DFT (r2SCAN) gives Eu2GeNi4Si3 in P4mm, tetragonal a net magnetization of 0.00 μB per atom.
r²SCAN+U predicts that Bi2AlCrO6 in R3 has a net magnetization of 0.00 μB per atom.
DFT (r2SCAN) predicts that FeHf5Mn4 in P4/mmm, tetragonal has a net magnetization of 0.00 μB per atom.
DFT (r2SCAN) gives Mn3Ni20P6 in Fm-3m a net magnetization of 0.51 μB per atom.
r²SCAN+rVV10 predicts that Rb4Se10U3 in I4/mmm, tetragonal has a net magnetization of 0.00 μB per atom.
r²SCAN+U gives ScCrO4 in C2221 a net magnetization of 0.17 μB per atom.
DFT (r2SCAN) gives NbRu5V4 in P4/mmm, tetragonal a net magnetization of 0.00 μB per atom.
DFT (r2SCAN) predicts that CoMgPt2 in P4/mmm, tetragonal has a net magnetization of 0.62 μB per atom.